rearranged form of amorphous SiO2 with OH, then modified (added HF: 4.1 per nm²), recoil ejection of H2O from the surface, kick along the outward normal to the group H2O as a whole, which has no covalent bonds to the surface and whose H is outermost, 1.45 nm² cell at 0 K, one trajectory after a recoil of 1.048 eV | r²SCAN molecular dynamics (remark: may be off, as the trajectory didn't conserve energy well; a learned potential made the glass) | E_kin,⊥(H2O) at t = 16.3 fs 0.93 eV | E_kin,⊥(H2O) at t = 32.8 fs 0.77 eV | E_kin,⊥(H2O) at t = 50.8 fs 0.63 eV | E_kin,⊥(H2O) at t = 70.3 fs 0.52 eV | E_kin,⊥(H2O) at t = 92.8 fs 0.42 eV | E_kin,⊥(H2O) at t = 118.3 fs 0.35 eV
180°-rotated stack of monolayer CdCl2 on monolayer ZrSe2 with AbC CbA registry, site order bottom to top, uppercase = anion, coherently strained layers | HSE06-D3(BJ) on r²SCAN+rVV10 geometries (remark: not checked against measurements) | potential step (top vacuum minus bottom vacuum) 69.9 mV
gas-phase abstraction pathway from Al(CH3)3 + Br to Al(CH2)(CH3)2 + HBr | ωB97M-V//ωB97X-D3(BJ) | heat of reaction ΔH at 298 K 52.4 kJ/mol | Gibbs free energy of reaction at 100 °C and 1 bar 40.1 kJ/mol | Gibbs free energy of reaction at 200 °C and 1 bar 36.2 kJ/mol | Gibbs free energy of reaction at 300 °C and 1 bar 32.1 kJ/mol | Gibbs free energy of reaction at 400 °C and 1 bar 28.0 kJ/mol
MgZnSe2 [P-4m2, tetragonal], Mg-site Sb, atomically ordered alloy | DFT-HSE06 | luminescence band width at room temperature for capture of a hole by the defect with charge 0 0.48 eV
substitutional N on the O site near the interface of SiO2 on the polar faces of Al0.25Ga0.75N, 1.2 Å into amorphous SiO2 from interface 2 (N face, (000-1), of Al0.25Ga0.75N), site bonded to 2 Si | DFT-HSE06 (remark: one site in one model; one charge is only metastable; includes a wider rearrangement of the stack; not converged with the cell's size; this method missed its lab check; includes rebonding) | E_T,vert(+3→+2) − E_V(Al0.25Ga0.75N) 0.91 eV | reorganisation energy released in charge state +2 after vertical charge transition from +3 1.48 eV | mass-weighted atomic displacement on charge capture or emission, ΔQ (+3/+2) 3.2 amu^½ Å
thermal ALD of ZrSi2 on Si-terminated ZrSi2(021) (axes c < a < b) from Zr(CH3)2Cp2, then SiH3Cl, doses: 10 Pa for 2 s then 100 Pa for 10 s, with 5 s purges | a mean-field microkinetic model on r²SCAN+rVV10//rev-vdW-DF2 (worse than guessing on published processes) (remark: this model missed its lab check; the model has no sink for the precursor's carbon, so any that stays limits growth; no growth of ZrSi2, with solid SiC favoured; that may be false, as this functional puts deposition too far uphill) | net Si deposition per ALD cycle at 200 °C 0.00 atoms/nm² | net Zr deposition per ALD cycle at 200 °C 0.00 atoms/nm² | net Si deposition per ALD cycle at 400 °C 0.00 atoms/nm² | net Zr deposition per ALD cycle at 400 °C 0.00 atoms/nm²
HfO2(-111) in its monoclinic phase, terminated by 2.3 terminal and 2.3 bridging OH per square nanometre, with OH then replaced by F at a density of 3.1 per square nanometre, recoil ejection of HfF from the surface, E_recoil = 22.6 eV applied to HfF as a whole, directed along the outward surface normal, 5 Hf-O and 1 Hf-F surface bonds, Hf 1.85 Å below the topmost atom, 1.31 nm² cell, 0 K, single trajectory | r²SCAN molecular dynamics (remark: may be off, as the trajectory didn't conserve energy well) | ΔE_pot at 113.8 fs 12.83 eV | ΔE_pot at 148.3 fs 14.59 eV | ΔE_pot at 179.8 fs 14.71 eV | ΔE_pot at 214.3 fs 15.79 eV | ΔE_pot at 256.3 fs 16.52 eV
amorphous phase of In-Ga-Zn-O with 1:4:1 cation stoichiometry, H atom (neighbours Ga at 1.58 Å (which has 4 O), Ga at 1.92 Å (5 O); nearest O at 2.30 and 2.50 Å) at an O vacancy holding one H (charge -1; as H on metal; the missing O was bonded to 2 Ga; nearest metals Ga at 1.9 Å, Ga at 2.3 Å, Zn at 2.6 Å, Ga at 2.9 Å and Zn at 3.0 Å) | LAK on r²SCAN geometries (remark: such values missed their lab check, which had only other elements; a learned potential made the glass; metals trap two of the electrons, and in HSE06 such forms are almost never as stable as charge +1) | C_Q (e²qQ/h) of ²H 0.091 MHz | electric field gradient asymmetry parameter 0.14
alpha-germanium, F at an interstitial site, q = -1 | PBEsol (partly with r²SCAN force constants) + T-matrix (remark: not checked against measurements; the host's gap nearly or wholly closes in this functional) | lowest resonance frequency in phonon scattering from the phase shifts, including broad resonances 2.0 THz
a shorted capacitor of wurtzite Al0.67Sc0.33N (0001) between Pt(111) electrodes, 8 cation planes thick, ordered alloy with zigzag chains of the rarer cation, fcc Pt strained to fit the film, abrupt single-domain model, with W in place of the metal of the electrode's first plane at its top interface, polarized toward the top interface, at the interface that the polarization points toward | r²SCAN+rVV10 (remark: not checked against measurements; an electrode reconstructed) | area-normalised count of contacts from film scandium to electrode tungsten 25.3 per nm² | minimum d(Sc–W) across the interface (film Sc, electrode W) 2.81 Å | average Sc(film)–W(electrode) contact distance 3.70 Å | area-normalised count of contacts from film aluminum to electrode tungsten 21.7 per nm² | minimum d(Al–W) across the interface (film Al, electrode W) 3.01 Å | average Al(film)–W(electrode) contact distance 3.06 Å
β-silicon nitride, Si-site P neighboring O at an interstitial site, spin-polarized, total moment 1 μB at charge state 0 and 0 μB at charge state -1 | HISS (remark: it has rearranged away from the named sites; such barriers missed their lab check, and real ones can be far lower) | Marcus activation energy for hole capture by the defect in charge state -1 0.34 eV
a-GaZnO (Ga:Zn = 1:2), O atom (bonded to 1 Ga and 3 Zn; 3.74 Å from the defect) at an O vacancy (charge +2; the missing O was bonded to 4 Zn; nearest metals Zn at 1.9 Å, Zn at 2.1 Å, Zn at 2.4 Å, Zn at 3.0 Å and Zn at 3.3 Å) | DFT-r2SCAN (remark: not checked against measurements; a learned potential made the glass; without the cell's charged background, about 0.2 eV higher per unit of positive charge; with the core hole its sign may differ) | O 1s XPS binding energy shift (initial-state approximation) referenced to the mean of all O sites in the defect-free film 0.24 eV | initial-state ΔBE(O 1s) vs. the same atom without the defect 0.13 eV
gas-phase dissociative ionization e⁻ + Si(NMe2)3(OiPr) → Si(NMe2)2(OiPr) + NMe2⁺ (rearranged) + 2 e⁻ | ωB97M-V//ωB97X-D3(BJ) (remark: not checked against measurements) | thermodynamic threshold energy at 0 K 10.14 eV
bare beta-Mo2N(001), etch step *NH2 + *NH → *N + NH3(g) (NH3 forming from NH2 and a neighbouring NH; once the site has reacted with 3 HCl), cell area 1.44 nm² | rev-vdW-DF2//r²SCAN+rVV10 (remark: not checked against measurements; its electronic state is in doubt; r2SCAN+rVV10's magnetism here may be an artefact; the initial surface may have a lower form; the surface is metastable, as it has a lower form) | reaction energy with the separated products as the final state 1.58 eV | ΔE_r for forming the adsorbed products, before they desorb 0.13 eV
Ti2AlC [P63/mmc, hexagonal], phosphorus trapped by the titanium vacancy | RPBE on rescaled r²SCAN geometries (remark: not checked against measurements; the lone vacancy reconstructs, with one Al atom moved from its own site to a site of Ti) | common logarithm of the vacancy content per matrix atom that puts half of the P in P–vacancy complexes at 100 °C -37.8 | common logarithm of the vacancy content per matrix atom that puts half of the P in P–vacancy complexes at 400 °C -21.4 | common logarithm of the vacancy content per matrix atom that puts half of the P in P–vacancy complexes at 800 °C -13.9
C6H6* + O* → cyclo[CCHCHCHCHCH]* + OH* on the Ir(100) surface | rev-vdW-DF2 (remark: not checked against measurements) | ΔE_rxn (species adsorbed separately) 0.63 eV
the reaction Si2H6* → SiH3SiH2* + H* on Co/Si-terminated CoSi(100) precovered with 0.6 iPr-dad per nm², 1.56 nm² cell, iPr-dad: 1,4-diisopropyl-1,4-diazabutadiene | RPBE//rev-vdW-DF2 (remark: not checked against measurements; it may split as it lands) | ΔE_rxn (species adsorbed separately) -0.44 eV
oxygen vacancy with incorporated fluorine near the interface between amorphous Hf0.5Zr0.5O2 and the amorphous SiO2 beneath it, distance from interface 1 into the amorphous Hf0.5Zr0.5O2: 0.3 Å | HISS (remark: one site in one model; a lower structure may be missing; not checked against measurements) | ΔE_pass relative to F2 molecules, E_F at mid-gap of a-Hf0.5Zr0.5O2 (negative = exothermic) -4.90 eV | reaction energy of passivation by HF with release of 1/2 H2, Fermi level at midgap of amorphous Hf0.5Zr0.5O2 (negative = exothermic) -1.86 eV
wurtzite GaN [P63mc], Cd on Ga's site next to S on N's site, charge +1, spin 1/2, about C1 symmetry, nucleus: S with 3 Ga at 2.22 to 2.24 Å and 1 Cd at 2.40 Å, part of the defect, 3.48 Å from the atom with the most spin | r²SCAN on HSE06 geometries (remark: the isotropic part lacks core polarization) | ³³S Fermi contact hyperfine coupling -0.10 MHz | anisotropic ³³S hyperfine parameter b (A∥ = a + 2b) 2.01 MHz
3C-SiC [F-43m], Al on Si's site next to Al on Si's site, 3C polytype, charge -1, spin 1/2, about C2v symmetry, nucleus: C with 3 Si at 1.85 to 1.87 Å and 1 Al at 2.01 Å, 3.13 Å from the atom with the most spin, mean of 2 alike | PBEsol on HSE06 geometries | isotropic ¹³C hyperfine coupling constant 12.4 MHz | b(¹³C) (where A∥ = a + 2b) 10.5 MHz | site spin magnetisation (Voronoi-cell integration) 0.104 electrons
a 4-atom Mg cluster on Al(111), lowest form found, unreacted with the surface | DFT-PBEsol (remark: the same calculation in r2SCAN+rVV10 missed its lab check) | cluster binding energy per atom vs. separated adatoms on the surface (positive = bound) 0.28 eV | formation energy per atom relative to the bulk metal 0.23 eV | energy released per atom on forming the adsorbed cluster from free gas-phase atoms (positive if exothermic) 1.48 eV | fragmentation energy into adsorbed clusters of 2 and 2 atoms 0.59 eV
one Cl atom on free-standing h-BN monolayer with a four-atom pore (one N plus its three neighbours removed) lined by 6 substitutional O, at the saddle point for passage through the sheet | RPBE-D3(0) on r²SCAN+rVV10 geometries | total magnetization 1 μB
clean Ge(001)-(2×1) under −3.0% biaxial strain, neutral B atom on Ge's site, surface supercell of 1.20 nm² | HSE06-D3(BJ)//r²SCAN+rVV10 (remark: r2SCAN+rVV10 missed its lab check; includes a rearrangement of the surface) | layer-9-to-layer-2 segregation energy, negative values favour segregation 0.10 eV
the aqueous equilibrium [TaO(OH)4(H2O)]⁻ + C4H6O5 ⇌ [Ta(C4H3O5)(OH)3]⁻ + 3 H2O, ligand, in any protonation state: L-malate | LC-ωPBE-D3(BJ)/SMD//B3LYP-D4 with no outer waters (remark: not checked against measurements, and ωB97M-V/SMD's mean absolute error on binding constants is 9.3 log units) | logarithm of the equilibrium constant (log_10 K) at 25 °C 19.7
heavily Te-doped Si3Ge (P-4m2) with 3.12% substitution on the Ge sublattice (3.8×10²⁰ cm⁻³), ordered alloy supercell, periodic charge-neutral doping, pristine r2SCAN lattice constants, SOC not included | HSE06 on r²SCAN geometries (remark: not checked against measurements) | height of the Fermi level above the conduction band bottom for rigid-band doping of the pure crystal to the same free-electron density 0.404 eV | density of states at the Fermi energy for a rigid-band model of the pristine host with equal electron density 4.1e+21 per eV per cm³
fcc Cu(111) junction with an B areal density of 12 × 10¹⁸ m⁻² between the two Cu leads, lower layer first, close-packed directions parallel, aligned electrodes | PBEsol + Landauer transport (remark: the same calculation in r2SCAN missed its lab check on sharp joins of pure metals; an idealized interface; a lower structure may exist) | Sharvin-corrected specific resistance 0.457 fΩ m² | R̄ 33.7 % | ballistic Landauer conductance per unit area 0.7388 ×10¹⁵ S/m²
CuInP2S6-type monolayer of AgGaP2S6, polar initial guess, then relaxed | DFT-PBEsol (remark: the same calculation in r2SCAN+rVV10 missed its lab check; it has no polar well) | upward off-centering of the mobile cation from the layer center 0.001 Å
luzonite Ga3AlAs4 [P-43m], Sc on Al's site, an ordered alloy | DFT-HSE06 | sole stable charge state 0.00 e
ferroelectric Pca2_1 Hf0.5Zr0.5O2(001) film sandwiched between Mo(110) electrodes under short-circuit conditions, single-domain ordered alloy film of 8 cation planes, atomically sharp contacts to bcc molybdenum strained to match it, P with respect to cubic fluorite, 1/2 additional nitrogen per outermost cation at the upper contact, polarized toward that contact | PBEsol on r²SCAN+rVV10 geometries (remark: not checked against measurements) | electron barrier shift ΔΦ_e at the upper interface (nonstoichiometric minus stoichiometric) 0.21 eV
a-GaZnO (Ga:Zn = 2:1), Zn atom (with a share of the trapped electrons; neighbours O at 2.00, 2.01 and 2.08 Å; nearest metal Zn at 2.39 Å; 2.55 Å from the defect) at interstitial H (charge -1; as a hydroxyl; nearest metals Ga at 2.4 Å, Zn at 2.5 Å, Zn at 3.1 Å, Ga at 3.1 Å and Zn at 3.2 Å) | HSE06 ΔSCF on r²SCAN geometries (remark: not checked against measurements; a learned potential made the glass; it may ionize in a larger cell; metals trap two of the electrons; without the cell's charged background, about 0.2 eV higher per unit of positive charge) | XPS chemical shift ΔE_b of the Zn 2p level relative to its mean in the defect-free film -0.81 eV
a-InGaO (In:Ga = 3:1), O atom (bonded to 3 In; 2.54 Å from the defect) at an O vacancy with one H 2.3 Å away (charge -1; as H on metal; the missing O was bonded to 4 In; the metals nearest to the vacant site are Ga at 1.6 Å, In at 2.2 Å, In at 2.3 Å, In at 2.6 Å and In at 3.7 Å) | HSE06 on r²SCAN geometries (remark: such values missed their lab check; a learned potential made the glass; it may ionize in a larger cell; metals trap two of the electrons, and in HSE06 such forms are almost never as stable as charge +1) | C_Q(¹⁷O) 5.07 MHz
TaN [P-62m], (0001) surface, ε-phase structure, 17.5 Å slab, relaxed in the 1×1 cell, a cut that shares one atomic plane's atoms between the two sides, with N outermost on one side and Ta and N on the other | DFT-r2SCAN (remark: r2SCAN probably overstates the clean faces' magnetism) | work function φ (on the side cut with N outermost) 5.62 eV | work function φ (on the side cut with Ta and N outermost) 4.09 eV